Computed values

[RPBE//r2SCAN+rVV10] rearranged form of bare monoclinic HfO2(001), after adsorbing 8.5 HCl per nm², removal of one surface atom as H2O(g), 1.05 nm² cell (remark: not checked against measurements; a rebuilt layer, which a real surface needn't reach; an upper bound): E_removal (easiest site found, any ligands from the surface) = 1.47 eV
[r2SCAN+rVV10] N-covered Ni(100) at a coverage of 8.3 N atoms/nm², starting from the clean surface, removal of one surface atom as Ni(g), 0.96 nm² surface cell (remark: not checked against measurements; an upper bound; its electronic state is in doubt): E_removal (easiest site found, any ligands from the surface) = 5.76 eV
[r2SCAN+rVV10] rearranged form of fluorinated β-Ga2O3(010), with terminal F and bridging F, after adsorbing 4.4 HF per nm², removal of one surface atom as GaF3(g), 1.37 nm² cell (remark: not checked against measurements; a rebuilt layer, which a real surface needn't reach; an upper bound): E_removal (easiest site found, any ligands from the surface) = 3.16 eV
[RPBE//r2SCAN+rVV10] Cl-covered Cu(110) at a coverage of 2.8 Cl atoms/nm², starting from the clean surface, removal of one surface atom as CuCl2(g), 0.72 nm² surface cell (remark: not checked against measurements; an upper bound): E_removal (easiest site found, any ligands from the surface) = 3.17 eV
[HSE06//r2SCAN+rVV10] HBr-dosed m-ZrO2(-111), initially clean, at an uptake of 10.5 HBr nm⁻², removal of one surface atom as ZrBr4(g), 1.33 nm² surface cell (remark: not checked against measurements; a rebuilt layer, which a real surface needn't reach; an upper bound): E_removal (easiest site found, any ligands from the surface) = 0.48 eV
[RPBE//r2SCAN+rVV10] (0001) face of α-quartz (SiO2), originally adsorbate-free and capped by Si-O-Si bridges, with 3.5 × 10¹⁴ O atoms/cm² each replaced by 2 Cl, removal of one surface atom as SiCl4(g), 1.44 nm² surface cell (remark: not checked against measurements; a rebuilt layer, which a real surface needn't reach; an upper bound): E_removal (easiest site found, any ligands from the surface) = 2.86 eV
[RPBE//r2SCAN+rVV10] HF/α-MoO3(010) adsorption system (10.8 molecules nm⁻², initially clean surface), removal of one surface atom as H2O(g), 1.29 nm² surface cell (remark: not checked against measurements; a rebuilt layer, which a real surface needn't reach; an upper bound; the slab may be too thin): E_removal (easiest site found, any ligands from the surface) = 0.46 eV
[HSE06//r2SCAN+rVV10] Si(111), with one H on each top Si atom, after replacing 7.8 H per nm² by F, removal of one surface atom as SiF(g), 1.15 nm² cell (remark: not checked against measurements; an upper bound): E_removal (easiest site found, any ligands from the surface) = 6.03 eV
[RPBE//r2SCAN+rVV10] RuAl(110) + 1.0 H/nm² (adsorbed on the bare surface), removal of one surface atom as Ru(g), 1.00 nm² surface cell (remark: not checked against measurements; an upper bound; r2SCAN+rVV10's magnetism here may be an artefact): E_removal (easiest site found, any ligands from the surface) = 6.57 eV
[RPBE//r2SCAN+rVV10] H-covered Mo(110) at a coverage of 7.2 H atoms/nm², starting from the clean surface, removal of one surface atom as Mo(g), 0.84 nm² surface cell (remark: not checked against measurements; an upper bound): E_removal (easiest site found, any ligands from the surface) = 7.10 eV
[HSE06//r2SCAN+rVV10] initially pristine wurtzite ZnO(10-10) with HCl adsorbed at 8.9 nm⁻², removal of one surface atom as H2O(g), 1.34 nm² surface cell (remark: not checked against measurements; a rebuilt layer, which a real surface needn't reach; an upper bound): E_removal (easiest site found, any ligands from the surface) = 1.34 eV
[HSE06//r2SCAN+rVV10] clean p(2×2)-reconstructed Ge(100) surface with asymmetric (buckled) dimers after uptake of 3.1 H atoms/nm², removal of one surface atom as GeH2(g), 1.28 nm² surface cell (remark: not checked against measurements; an upper bound): E_removal (easiest site found, any ligands from the surface) = 4.70 eV
[RPBE//r2SCAN+rVV10] F-covered Al(100) at a coverage of 25.1 F atoms/nm², starting from the clean surface, removal of one surface atom as Al(g), 1.27 nm² surface cell (remark: not checked against measurements; a rebuilt layer, which a real surface needn't reach; an upper bound): E_removal (easiest site found, any ligands from the surface) = 3.80 eV
[r2SCAN+rVV10] HCl/α-Al2O3(0001) adsorption system (2.9 molecules nm⁻², initially clean surface), removal of one surface atom as AlCl3(g), 1.37 nm² surface cell (remark: not checked against measurements; an upper bound): E_removal (easiest site found, any ligands from the surface) = 7.35 eV
[HSE06//r2SCAN+rVV10] Si0.5Ge0.5(100), with OH on each dimer's Si and H on its Ge, on alternate sides of the row, removal of one surface atom as Si(g), 1.23 nm² surface cell (remark: not checked against measurements; an upper bound; one random arrangement of the alloy): E_removal (easiest site found, any ligands from the surface) = 6.26 eV
[r2SCAN+rVV10] initially bare Ru(0001), after adsorbing 11.9 O per nm², removal of one surface atom as Ru(g), 0.76 nm² cell (remark: not checked against measurements; an upper bound): E_removal (easiest site found, any ligands from the surface) = 8.48 eV